Relaxed structures from a DFT study of these cases:
- a Ga vacancy with added H near the interface of Al2SiO5 on GaN(0001)
- a Ga vacancy near the interface of Al2SiO5 on GaN(0001)

They can include metastable forms and reference structures, such as a clean host or a free molecule. Learned potentials proposed many of the starting structures, and made any amorphous part.

A periodic cell (Al30Ga74H5N75O76Si15, charge +4), relaxed in r2SCAN:
275
Lattice="11.4785 0 0 -0.4415 11.47 0 0.5053 -0.5656 23.5528" pbc="T T T"
N 4.993 6.282 0.004
N 3.616 0.926 0.053
N 0.497 1.668 0.095
N 2.721 3.966 0.1
N 8.109 5.541 0.086
N 10.304 7.843 0.068
N 7.265 8.617 0.052
N 1.009 10.132 0.065
N 9.408 10.872 0.097
Ga 8.482 0.702 0.527
Ga 5.411 1.497 0.504
Ga 3.643 7.537 0.521
Ga 7.596 3.74 0.592
Ga 4.537 4.504 0.56
Ga 1.433 5.301 0.62
Ga 9.906 6.011 0.61
Ga 6.734 6.834 0.601
Ga 5.868 9.827 0.57
Ga 2.831 10.553 0.598
Ga 2.273 2.194 0.697
Ga 10.739 3.009 0.695
Ga 0.6 8.331 0.666
Ga 8.967 9.077 0.73
Ga -0.305 11.379 0.739
N 8.5 0.677 2.51
N 5.424 1.451 2.518
N 3.624 7.573 2.522
N 5.87 9.879 2.546
N 2.318 2.19 2.632
N 10.729 2.986 2.638
N 7.622 3.742 2.576
N 4.537 4.482 2.563
N 1.444 5.299 2.588
N 9.86 6.043 2.582
N 6.765 6.822 2.565
N 0.585 8.331 2.612
N 2.778 10.616 2.575
N 8.978 9.098 2.66
N -0.32 11.378 2.668
Ga 4.973 6.306 3.059
Ga 6.746 0.179 3.168
Ga 3.659 0.917 3.193
Ga 8.953 2.452 3.171
Ga 5.855 3.229 3.169
Ga 2.757 3.997 3.167
Ga 11.168 4.777 3.234
Ga 8.082 5.55 3.161
Ga 1.907 7.063 3.23
Ga 10.305 7.818 3.245
Ga 7.187 8.6 3.197
Ga 4.101 9.34 3.169
Ga 1.027 10.109 3.249
Ga 9.381 10.89 3.245
Ga 0.561 1.695 3.269
N 4.976 6.322 5.003
N 6.756 0.173 5.147
N 8.976 2.444 5.144
N 8.078 5.563 5.141
N 3.641 0.916 5.175
N 0.577 1.693 5.231
N 2.744 3.997 5.158
N 11.16 4.773 5.2
N 1.914 7.061 5.204
N 10.308 7.834 5.215
N 7.184 8.592 5.179
N 4.104 9.347 5.165
N 1.014 10.11 5.217
N 9.388 10.885 5.21
N 5.856 3.249 5.272
Ga 4.478 4.619 5.624
Ga 5.4 1.384 5.734
Ga 7.723 3.769 5.68
Ga 6.688 6.801 5.685
Ga 3.706 7.547 5.734
Ga 0.123 -0.096 5.841
Ga 8.51 0.681 5.813
Ga 2.344 2.215 5.817
Ga 10.735 2.979 5.797
Ga 1.444 5.286 5.811
Ga 9.839 6.057 5.798
Ga 8.952 9.091 5.809
Ga 5.86 9.864 5.789
Ga 2.777 10.595 5.83
Ga 0.6 8.33 5.851
Ga 5.864 3.357 7.65
N 5.395 1.506 7.74
N 7.684 3.763 7.692
N 4.582 4.859 7.653
N 6.404 6.716 7.67
N 3.943 7.321 7.718
N 11.593 -0.102 7.82
N 8.501 0.687 7.787
N 2.381 2.254 7.809
N 10.728 2.988 7.762
N 1.451 5.29 7.784
N 9.771 6.05 7.764
N 0.667 8.302 7.836
N 8.915 9.046 7.787
N 5.849 9.897 7.767
N 2.805 10.55 7.822
N 5.003 6.318 8.181
Ga 7.966 5.559 8.323
Ga 6.73 0.218 8.407
Ga 3.658 0.908 8.418
Ga 0.559 1.708 8.403
Ga 8.977 2.466 8.377
Ga 2.808 4.084 8.416
Ga 11.146 4.777 8.381
Ga 10.31 7.812 8.392
Ga 7.103 8.559 8.373
Ga 4.156 9.249 8.445
Ga 9.36 10.852 8.442
Ga 2.03 7.01 8.453
Ga 1.008 10.116 8.485
H 5.425 3.286 9.588
N 8.952 2.501 10.348
N 11.176 4.786 10.347
N 8.006 5.549 10.267
N 10.306 7.805 10.343
N 7.116 8.542 10.311
N 6.694 0.204 10.381
N 3.613 0.896 10.396
N 0.502 1.707 10.369
N 2.773 4.035 10.382
N 2.008 7.065 10.422
N 4.095 9.271 10.392
N 9.3 10.862 10.431
N 0.935 10.153 10.496
N 5.736 3.267 10.552
Ga 7.596 3.762 10.815
Ga 2.278 2.214 10.901
Ga 9.81 6.04 10.881
Ga 8.457 0.728 10.993
Ga 5.337 1.387 11.038
Ga 10.715 3.025 11.007
Ga 1.447 5.313 11.009
O 4.951 6.273 10.998
Ga 6.754 6.804 10.992
Ga 0.589 8.307 10.978
Ga 8.91 9.026 11.02
Ga 5.845 9.861 10.976
Ga 11.475 -0.043 11.09
Ga 2.755 10.562 11.072
Ga 4.419 4.509 11.254
Ga 3.652 7.634 11.318
H 8.875 8.689 12.51
O 7.439 3.782 12.679
O 9.705 5.614 12.727
O 8.24 1.121 12.848
O 2.182 2.114 12.755
O 0.897 8.011 12.784
O 5.82 9.808 12.794
O 3.079 10.152 12.807
O 10.999 0.506 12.921
O 5.349 1.716 12.892
O 11.09 3.23 12.905
O 1.298 5.467 12.926
O 6.967 6.563 12.852
O 4.054 4.125 13.013
O 3.837 7.266 13.257
Al 6.983 2.23 13.443
Al 8.062 5.263 13.418
Al 11.182 4.911 13.491
Al 0.587 1.845 13.567
Al 3.737 2.06 13.709
Al 9.472 0.401 13.963
Al 2.209 6.685 13.967
Al 5.654 7.096 13.975
O 8.159 10.296 14.034
Si 0.328 8.665 14.168
Si 6.516 9.988 14.205
O 0.923 10.159 14.22
Si 2.563 10.549 14.283
O 10.251 8.413 14.442
O 3.239 0.64 14.541
Si 4.2 4.638 14.554
O 6.753 8.393 14.734
O 5.479 5.561 14.798
Al 8.675 8.86 14.964
O 7.095 2.493 15.093
O 8.445 4.981 15.053
O 1.098 7.545 15.142
O 0.742 1.83 15.249
O 3.998 3.121 15.182
O 11.1 5.292 15.238
O 2.932 5.479 15.193
O 5.922 10.972 15.292
O 9.614 0.904 15.568
O 3.17 9.836 15.6
Si 9.674 4.894 16.036
O 8.786 9.4 16.536
Al 1.084 0.8 16.555
Si 6.638 2.536 16.593
Al 11.544 6.814 16.559
O 10.041 3.444 16.712
O 5.277 1.642 16.846
O 0.693 10.556 16.75
Al 3.562 2.449 16.898
Al 6.152 -0.058 16.964
O 1.881 3.513 17.018
O 9.723 6.221 17.01
Al 2.82 5.1 17.097
O 2.736 0.907 17.236
Al 9.462 1.488 17.172
Al 2.815 10.571 17.173
O 6.74 3.94 17.301
O 7.57 1.39 17.464
Al 0.238 3.266 17.519
O 1.477 6.215 17.455
O 11.224 8.197 17.555
O 3.906 6.632 17.708
O 11.354 1.451 17.841
O 4.095 3.945 17.786
O 6.753 6.846 17.802
O 6.702 10.136 17.939
Si 0.472 9.524 17.981
Si 8.31 9.746 18.004
O 4.376 10.8 18.023
O 2.11 9.153 18.178
Al 8.464 6.741 18.342
O 9.416 -0.197 18.379
Al 2.424 7.407 18.465
Si 5.335 6.921 18.55
Al 5.639 4.125 18.653
O 8.578 8.439 18.907
O 9.18 2.5 19.035
O 11.307 4.127 18.967
Al 5.424 10.027 19.239
O 11.38 10.344 19.215
Al 10.859 0.271 19.28
O 8.812 5.245 19.263
O 4.924 8.313 19.292
Al 7.581 1.726 19.43
Si 9.789 4.017 19.521
O 5.406 5.617 19.582
O 6.25 2.83 19.66
O 7.044 0.151 20.052
O 2.086 6.981 20.057
O 10.725 0.953 20.948
O 10.181 3.699 21.138
O 5.345 10.018 21.089
O 7.824 2.102 21.285
O 1.466 2.571 21.316
O 2.346 4.737 21.311
O 9.39 7.279 21.314
O 8.04 9.862 21.333
O 1.789 -0.365 21.353
O 4.671 2.675 21.434
O 6.365 7.517 21.357
O 2.935 9.025 21.395
Si 6.31 2.976 21.512
O 6.748 4.519 21.518
Al 5.693 5.891 21.523
O 0.273 6.004 21.457
Si 2.44 6.366 21.495
O 4.072 6.68 21.53
O 0.235 8.651 21.459
Si 6.75 10.794 21.5
Al 0.491 4.223 21.566
Al 4.615 8.437 21.556
Al 9.53 2.124 21.7
Al 7.95 8.147 21.699
Al 0.889 1.003 21.791
Al 3.092 3.224 21.794
Si 1.527 9.586 21.835
Si 10.883 7.306 21.852
H 4.069 0.357 22.584
H 8.562 4.975 22.617
H 9.927 10.229 22.63
N 7.201 -0.338 23.271
N 6.372 2.683 23.416
N 2.323 6.522 23.376
N 9.499 1.931 23.539
N 11.702 4.159 23.507
N 4.65 8.743 23.513

A periodic cell (Al30Ga74H5N75O76Si15, charge +3, net moment 1 μB), relaxed in r2SCAN:
275
Lattice="11.4785 0 0 -0.4415 11.47 0 0.5053 -0.5656 23.5528" pbc="T T T"
N 3.604 0.922 0.046
N 4.988 6.28 -0.002
N 0.487 1.666 0.104
N 2.713 3.962 0.1
N 8.098 5.545 0.093
N 10.298 7.838 0.08
N 7.255 8.607 0.071
N 1.001 10.127 0.075
N 9.397 10.869 0.107
Ga 8.473 0.706 0.544
Ga 5.4 1.493 0.501
Ga 7.589 3.74 0.595
Ga 4.53 4.503 0.571
Ga 1.429 5.295 0.637
Ga 9.891 6.007 0.635
Ga 6.718 6.824 0.636
Ga 3.644 7.527 0.552
Ga 5.863 9.828 0.588
Ga 2.824 10.555 0.616
Ga 2.267 2.192 0.71
Ga 10.726 3.005 0.713
Ga 0.597 8.324 0.68
Ga 8.959 9.074 0.745
Ga -0.315 11.376 0.75
N 8.489 0.685 2.522
N 5.414 1.442 2.489
N 4.526 4.477 2.546
N 2.31 2.184 2.638
N 7.614 3.742 2.557
N 1.438 5.294 2.598
N 9.841 6.038 2.604
N 6.745 6.81 2.601
N 3.632 7.559 2.553
N 0.579 8.326 2.623
N 5.867 9.883 2.555
N 2.772 10.615 2.585
N 10.711 2.983 2.651
N 8.97 9.097 2.67
N -0.33 11.374 2.673
Ga 4.96 6.266 3.135
Ga 6.73 0.191 3.189
Ga 3.665 0.923 3.213
Ga 8.927 2.467 3.206
Ga 5.845 3.219 3.177
Ga 2.762 3.992 3.195
Ga 8.062 5.528 3.202
Ga 1.903 7.056 3.246
Ga 7.177 8.597 3.211
Ga 4.1 9.34 3.181
Ga 0.551 1.695 3.278
Ga 11.161 4.774 3.25
Ga 10.295 7.814 3.26
Ga 1.02 10.109 3.26
Ga 9.367 10.894 3.255
N 5.849 3.216 5.137
N 4.958 6.252 5.095
N 6.74 0.19 5.16
N 3.65 0.924 5.189
N 0.548 1.69 5.231
N 8.936 2.47 5.177
N 2.739 3.982 5.158
N 11.155 4.775 5.211
N 8.048 5.537 5.191
N 1.912 7.06 5.221
N 10.298 7.828 5.228
N 7.177 8.598 5.184
N 4.104 9.349 5.165
N 1.007 10.11 5.224
N 9.375 10.889 5.213
Ga 6.68 6.808 5.698
Ga 3.71 7.547 5.727
Ga 11.59 -0.096 5.846
Ga 8.496 0.694 5.822
Ga 5.409 1.451 5.805
Ga 2.324 2.205 5.821
Ga 10.705 2.982 5.805
Ga 7.596 3.737 5.778
Ga 4.512 4.489 5.774
Ga 1.456 5.269 5.814
Ga 9.819 6.043 5.808
Ga 8.948 9.096 5.813
Ga 5.858 9.885 5.795
Ga 2.776 10.609 5.827
Ga 0.595 8.328 5.858
N 4.461 4.382 7.675
N 6.446 6.898 7.704
N 3.969 7.508 7.724
N 11.578 -0.117 7.824
N 8.511 0.701 7.799
N 5.4 1.437 7.777
N 2.296 2.176 7.805
N 10.711 2.997 7.771
N 7.582 3.75 7.758
N 1.452 5.291 7.787
N 9.759 6.055 7.775
N 0.669 8.301 7.843
N 8.95 9.074 7.792
N 5.87 9.918 7.772
N 2.776 10.569 7.817
N 5.075 6.658 8.109
Ga 7.956 5.547 8.324
Ga 6.74 0.217 8.41
Ga 3.641 0.911 8.406
Ga 0.521 1.688 8.407
Ga 8.952 2.497 8.38
Ga 5.791 3.254 8.352
Ga 2.764 3.989 8.388
Ga 11.146 4.782 8.378
Ga 2.034 7.011 8.441
Ga 10.315 7.815 8.396
Ga 7.16 8.646 8.393
Ga 4.153 9.364 8.448
Ga 1.002 10.119 8.487
Ga 9.366 10.871 8.45
H 5.009 6.412 9.099
N 5.793 3.265 10.325
N 11.185 4.791 10.349
N 8.022 5.562 10.273
N 7.138 8.577 10.333
N 6.712 0.209 10.393
N 3.618 0.903 10.396
N 0.495 1.702 10.382
N 8.961 2.513 10.36
N 2.753 4.011 10.37
N 2.031 7.062 10.412
N 10.325 7.813 10.352
N 4.114 9.293 10.398
N 9.312 10.868 10.447
N 0.95 10.157 10.507
Ga 7.579 3.763 10.807
O 4.978 6.268 10.827
Ga 5.363 1.465 10.943
Ga 2.275 2.207 10.896
Ga 9.824 6.043 10.874
Ga 8.467 0.743 10.993
Ga 10.717 3.029 11.004
Ga 1.469 5.299 10.994
Ga 6.801 6.833 10.995
Ga 0.614 8.308 10.972
Ga 8.934 9.04 11.039
Ga 5.855 9.888 10.997
Ga 11.484 -0.041 11.1
Ga 4.479 4.435 11.101
Ga 2.775 10.584 11.079
Ga 3.674 7.64 11.291
H 8.903 8.673 12.524
O 7.444 3.795 12.678
O 9.71 5.629 12.728
O 5.358 1.742 12.834
O 2.19 2.116 12.759
O 6.961 6.57 12.839
O 0.946 8.022 12.787
O 5.829 9.751 12.818
O 3.101 10.159 12.814
O 11.009 0.507 12.938
O 8.248 1.126 12.854
O 11.096 3.236 12.913
O 4.115 4.189 12.916
O 1.298 5.477 12.909
O 3.871 7.26 13.207
Al 6.982 2.24 13.418
Al 8.067 5.27 13.408
Al 11.189 4.92 13.478
Al 0.595 1.853 13.568
Al 3.761 2.045 13.668
Al 2.218 6.698 13.922
Al 9.477 0.413 13.968
Al 5.671 7.114 13.968
O 8.175 10.298 14.033
Si 0.362 8.677 14.169
Si 6.538 9.977 14.215
O 0.949 10.173 14.227
Si 2.592 10.557 14.287
O 10.286 8.425 14.443
O 3.279 0.647 14.545
Si 4.221 4.655 14.47
O 5.491 5.578 14.784
O 6.79 8.385 14.751
O 8.45 5 15.048
Al 8.706 8.866 14.961
O 7.105 2.488 15.074
O 4.014 3.139 15.11
O 2.952 5.488 15.137
O 1.129 7.551 15.136
O 11.109 5.306 15.228
O 0.746 1.822 15.252
O 5.937 10.963 15.296
O 9.616 0.901 15.579
O 3.191 9.841 15.606
Si 9.682 4.903 16.024
Al 0.086 6.812 16.543
O 8.813 9.413 16.531
Al 1.091 0.792 16.555
Si 6.643 2.534 16.572
O 10.05 3.447 16.686
O 5.277 1.645 16.808
Al 3.569 2.456 16.84
O 0.715 10.55 16.756
Al 6.167 -0.053 16.963
O 1.895 3.522 16.968
Al 2.845 5.108 17.043
O 9.736 6.225 17.003
O 2.747 0.915 17.223
Al 9.463 1.488 17.181
Al 2.83 10.577 17.177
O 6.755 3.931 17.293
O 1.499 6.211 17.434
O 7.561 1.379 17.456
Al 0.253 3.265 17.478
O 11.248 8.19 17.55
O 4.11 3.946 17.737
O 3.921 6.632 17.684
O 11.367 1.45 17.836
O 6.77 6.838 17.797
O 6.716 10.132 17.936
Si 0.491 9.515 17.984
Si 8.324 9.746 17.999
O 4.392 10.811 18.027
O 2.13 9.148 18.181
Al 8.48 6.737 18.337
O 9.425 -0.195 18.382
Si 5.347 6.915 18.537
Al 2.442 7.396 18.459
Al 5.639 4.119 18.636
O 11.315 4.12 18.929
O 8.599 8.436 18.894
O 9.181 2.496 19.008
Al 5.436 10.019 19.236
O 11.389 10.339 19.21
Al 10.871 0.27 19.279
O 8.83 5.24 19.253
O 4.933 8.309 19.266
Al 7.579 1.725 19.43
Si 9.806 4.008 19.499
O 6.244 2.824 19.647
O 5.403 5.611 19.567
O 2.085 6.972 20.049
O 7.052 0.144 20.057
O 10.726 0.95 20.945
O 10.197 3.689 21.116
O 5.343 10.008 21.086
O 7.83 2.115 21.27
O 1.462 2.569 21.325
O 2.339 4.736 21.317
O 9.383 7.273 21.325
O 8.034 9.843 21.335
O 1.779 -0.371 21.36
O 4.665 2.687 21.421
O 6.357 7.516 21.36
O 2.926 9.018 21.401
Si 6.306 2.979 21.513
O 6.745 4.523 21.504
Al 5.685 5.89 21.532
O 0.272 6.004 21.464
Si 2.434 6.366 21.496
O 4.066 6.68 21.523
O 0.228 8.646 21.468
Si 6.75 10.782 21.504
Al 0.49 4.222 21.589
Al 4.607 8.436 21.583
Al 9.531 2.125 21.701
Al 7.941 8.133 21.724
Al 0.885 1 21.803
Al 3.087 3.224 21.801
Si 1.52 9.582 21.849
Si 10.877 7.301 21.867
H 4.046 0.347 22.578
H 8.549 4.995 22.624
H 9.912 10.227 22.64
N 7.197 -0.342 23.268
N 6.366 2.681 23.401
N 2.323 6.519 23.384
N 9.494 1.929 23.534
N 11.691 4.158 23.521
N 4.642 8.739 23.53

A periodic cell (Al30Ga74H5N75O76Si15, charge +3, net moment 1 μB), relaxed in r2SCAN:
275
Lattice="11.4785 0 0 -0.4415 11.47 0 0.5053 -0.5656 23.5528" pbc="T T T"
N 8.14 5.529 0.032
N 3.625 0.934 0.06
N 0.505 1.674 0.098
N 2.72 3.958 0.086
N 10.332 7.838 0.064
N 1.039 10.133 0.067
N 9.43 10.879 0.092
N 4.994 6.296 0.443
Ga 8.505 0.716 0.537
Ga 5.428 1.477 0.516
Ga 6.831 6.855 0.546
Ga 3.598 7.597 0.502
Ga 7.604 3.738 0.594
Ga 4.522 4.429 0.566
Ga 9.923 6.007 0.642
Ga 5.915 9.84 0.585
Ga 2.845 10.586 0.648
Ga 2.279 2.193 0.729
Ga 10.743 3.009 0.714
Ga 1.457 5.299 0.654
Ga 0.616 8.336 0.695
Ga 8.99 9.086 0.726
Ga -0.287 11.384 0.75
Ga 4.995 6.322 2.422
N 8.508 0.693 2.511
N 5.435 1.444 2.497
N 3.594 7.628 2.55
N 5.891 9.881 2.543
N 2.323 2.196 2.649
N 10.726 2.99 2.646
N 7.624 3.751 2.55
N 4.529 4.448 2.577
N 1.462 5.302 2.606
N 9.863 6.037 2.597
N 6.84 6.839 2.565
N 0.592 8.33 2.628
N 8.992 9.106 2.646
N 2.791 10.63 2.599
N -0.308 11.378 2.668
Ga 6.751 0.192 3.196
Ga 3.68 0.936 3.236
Ga 8.939 2.473 3.212
Ga 5.862 3.222 3.213
Ga 2.776 3.998 3.245
Ga 8.082 5.529 3.218
Ga 7.205 8.606 3.223
Ga 4.121 9.358 3.211
Ga 0.563 1.698 3.289
Ga 11.181 4.777 3.263
Ga 1.917 7.063 3.28
Ga 10.306 7.818 3.266
Ga 1.037 10.112 3.276
Ga 9.387 10.899 3.253
H 4.875 5.992 4.33
N 6.753 0.179 5.159
N 3.658 0.92 5.2
N 0.548 1.684 5.232
N 8.941 2.47 5.175
N 5.855 3.203 5.16
N 2.741 3.972 5.189
N 11.165 4.773 5.215
N 8.056 5.53 5.192
N 1.928 7.055 5.242
N 10.306 7.823 5.226
N 7.188 8.596 5.179
N 4.121 9.344 5.179
N 1.017 10.103 5.23
N 9.383 10.884 5.206
N 4.958 6.2 5.314
Ga 6.718 6.814 5.747
Ga 8.505 0.691 5.83
Ga 5.422 1.433 5.829
Ga 2.32 2.192 5.85
Ga 10.709 2.979 5.817
Ga 7.599 3.731 5.804
Ga 9.827 6.038 5.825
Ga 3.707 7.562 5.805
Ga 8.959 9.094 5.826
Ga 5.873 9.879 5.82
Ga 2.786 10.605 5.849
Ga 11.595 -0.103 5.856
Ga 4.497 4.394 5.921
Ga 1.463 5.264 5.85
Ga 0.602 8.322 5.879
N 6.466 6.915 7.711
N 11.576 -0.132 7.825
N 8.514 0.695 7.799
N 5.406 1.408 7.788
N 2.276 2.149 7.818
N 10.706 2.99 7.776
N 7.575 3.745 7.771
N 4.452 4.358 7.768
N 1.452 5.282 7.808
N 9.751 6.046 7.782
N 4.001 7.508 7.765
N 8.962 9.07 7.795
N 5.881 9.903 7.784
N 2.778 10.561 7.828
N 0.68 8.284 7.853
Ga 7.921 5.557 8.333
Ga 6.744 0.199 8.421
Ga 3.64 0.904 8.416
Ga 0.51 1.672 8.415
Ga 8.943 2.495 8.386
Ga 5.774 3.238 8.383
Ga 2.766 3.965 8.414
Ga 11.141 4.779 8.387
N 5.158 6.832 8.377
Ga 10.322 7.803 8.405
Ga 7.174 8.634 8.412
Ga 2.08 6.997 8.462
Ga 4.157 9.35 8.467
Ga 1.002 10.105 8.494
Ga 9.366 10.863 8.456
N 5.784 3.235 10.35
N 7.997 5.552 10.277
N 6.707 0.191 10.398
N 3.606 0.892 10.403
N 0.473 1.684 10.387
N 8.946 2.502 10.364
N 2.72 3.987 10.39
N 11.162 4.781 10.355
N 2.013 7.053 10.428
N 10.313 7.801 10.358
N 7.136 8.565 10.354
N 4.103 9.284 10.415
N 9.3 10.856 10.444
N 0.938 10.143 10.51
Ga 7.562 3.753 10.809
Ga 2.253 2.187 10.901
Ga 9.796 6.035 10.87
Ga 8.458 0.73 10.99
Ga 5.355 1.44 10.952
Ga 10.7 3.018 11.001
Ga 1.449 5.287 10.991
O 4.948 6.223 11.037
Ga 6.729 6.805 10.957
Ga 0.6 8.296 10.982
Ga 5.847 9.873 11.009
Ga 11.468 -0.059 11.099
Ga 4.457 4.417 11.081
Ga 8.923 9.026 11.05
Ga 2.764 10.572 11.077
Ga 3.674 7.606 11.272
H 8.959 8.723 12.549
O 7.431 3.792 12.685
O 9.695 5.627 12.728
O 5.352 1.705 12.846
O 2.153 2.073 12.764
O 6.971 6.603 12.833
O 0.901 8.034 12.814
O 5.783 9.803 12.835
O 3.062 10.189 12.822
O 10.98 0.484 12.943
O 8.238 1.113 12.854
O 11.074 3.224 12.915
O 4.066 4.083 12.912
O 1.268 5.487 12.902
O 3.82 7.293 13.236
Al 6.972 2.231 13.404
Al 8.042 5.288 13.388
Al 11.17 4.911 13.463
Al 0.56 1.833 13.564
Al 3.746 2.059 13.644
Al 2.174 6.727 13.904
Al 5.627 7.103 13.923
Al 9.45 0.382 13.965
O 8.128 10.282 14.064
Si 0.324 8.696 14.195
Si 6.486 9.973 14.24
O 0.914 10.194 14.248
Si 2.561 10.583 14.288
Si 4.175 4.634 14.436
O 10.253 8.446 14.514
O 3.264 0.671 14.569
O 5.442 5.56 14.733
O 6.722 8.375 14.751
O 8.402 5.026 15.039
Al 8.642 8.843 14.981
O 7.104 2.442 15.069
O 4 3.131 15.12
O 2.894 5.46 15.089
O 11.086 5.284 15.221
O 1.093 7.562 15.156
O 0.676 1.807 15.258
O 5.912 10.936 15.359
O 9.591 0.835 15.591
O 3.149 9.846 15.603
Si 9.646 4.893 15.99
Al 1.029 0.757 16.543
Al 11.534 6.814 16.546
Si 6.62 2.521 16.55
O 9.978 3.417 16.629
O 8.689 9.326 16.581
O 5.248 1.644 16.829
Al 3.507 2.43 16.793
O 0.667 10.518 16.777
O 1.841 3.504 16.886
Al 6.127 -0.033 17.003
Al 2.773 5.078 16.954
O 9.718 6.211 16.985
O 2.687 0.9 17.216
Al 9.427 1.469 17.167
O 6.693 3.937 17.243
Al 2.764 10.572 17.16
Al 11.676 3.244 17.376
O 1.48 6.208 17.424
O 7.541 1.412 17.487
O 3.909 6.612 17.487
O 6.795 6.873 17.635
O 11.2 8.164 17.603
O 4.014 3.92 17.724
O 11.323 1.442 17.824
Si 0.456 9.491 18.016
Si 8.278 9.739 18.05
O 6.676 10.188 18.047
O 4.327 10.8 18.022
O 2.101 9.128 18.178
Al 8.479 6.751 18.28
Si 5.336 6.916 18.277
O 9.418 -0.219 18.372
Al 2.476 7.382 18.398
Al 5.553 4.068 18.547
O 11.29 4.174 18.797
O 9.194 2.544 19.005
O 8.526 8.418 18.955
O 4.861 8.223 19.108
Al 5.311 9.896 19.163
O 11.37 10.338 19.237
Al 10.848 0.274 19.277
O 8.8 5.269 19.256
O 5.399 5.639 19.36
Al 7.59 1.87 19.468
Si 9.829 4.058 19.458
O 6.196 2.904 19.661
O 2.233 6.949 20.008
O 7.237 0.345 20.231
O 10.722 0.987 20.934
O 5.429 10.003 20.967
O 10.284 3.749 21.068
Al 5.656 6.008 21.091
O 7.868 2.454 21.268
O 1.474 2.574 21.318
O 2.423 4.717 21.302
O 9.463 7.243 21.299
O 6.403 7.556 21.263
O 8.106 9.855 21.318
O 1.79 -0.355 21.357
O 4.654 2.51 21.444
O 0.298 8.641 21.448
O 2.98 9.072 21.366
Si 6.245 3.005 21.546
O 0.417 6.037 21.456
Si 2.441 6.349 21.484
Si 6.824 10.798 21.483
Al 0.551 4.223 21.598
O 6.399 4.605 21.635
O 4.119 6.698 21.595
Al 8.017 8.143 21.634
Al 4.633 8.497 21.637
Al 9.552 2.206 21.681
Al 0.881 1.01 21.798
Al 3.115 3.179 21.793
Si 1.564 9.605 21.844
Si 10.948 7.305 21.861
H 4.072 0.377 22.592
H 8.648 4.968 22.563
H 9.937 10.246 22.624
N 7.225 -0.353 23.256
N 6.377 2.669 23.407
N 2.332 6.529 23.368
N 9.513 1.943 23.511
N 11.723 4.167 23.514
N 7.802 8.062 23.543
N 4.679 8.786 23.52
